Computed values

Task: estimate the r2SCAN+rVV10 result for the band of the umbrella of CH3 bonded to C (2 modes per cell) at the reacting site after the step O-H* + AlEt3 → O-AlEt2* + C2H6 on hydroxylated ($\bar{1}$11) surface of monoclinic HfO$_{2}$ with 2.3 terminal OH/nm² and 2.3 bridging OH/nm² (lateral cell size 1.3 nm²) (remark: not checked against measurements; the product may have lower forms).
Answer: IR band intensity per simulation cell (electric field along the surface normal) 0.0 km/mol

Q: What does r2SCAN+rVV10 give for the band of the antisymmetric Si-N stretch of NH bonded to two Si (one mode per cell) at the reacting site before the step Mo(CO)6 → Mo(CO)5* + CO on β-Si$_{3}$N$_{4}$(0001) surface terminated with 6.0 NH$_{2}$ and 6.0 NH per nm² (lateral cell size 1.5 nm²) (remark: not checked against measurements; less sure, as it couples to atoms that were held)?
A: The IR band intensity per simulation cell (electric field along the surface normal) is 3.7 km/mol.

Task: estimate the DFT-PBEsol result for the band of the antisymmetric B-Cl stretch of Cl bonded to B (one mode per cell) at the reacting site after the step BCl3(g) → BCl2* + Cl* (at two bonded surface atoms (bare Si and bare Si)) on H/Si(110) (H-capped everywhere but the reacting site) (lateral cell size 1.3 nm²) (remark: not checked against measurements; the product may have lower forms; rough, from few k-points).
Answer: IR intensity per cell summed over both in-plane directions 280 km/mol

Task: estimate the r2SCAN+rVV10 result for the band of the Si-O stretch of OH bonded to Si (mixed with the motion of the slab's own bonds; one mode per cell) at the reacting site after the step O-H* + O-SiCl3* → (O)2SiCl2* + HCl (earlier: SiCl4 binds at O-H and loses Cl as HCl) on a-SiO$_{2}$ (4.1 OH/nm²) (lateral cell size 1.5 nm²) (remark: not checked against measurements; one small patch, and a learned potential made the glass; the product may have lower forms).
Answer: IR band intensity per simulation cell (electric field along the surface normal) 0.0 km/mol